Computed values

1. (10-12) Zr2Th surface (#191): r²SCAN+rVV10 surface energy 1.78 J/m²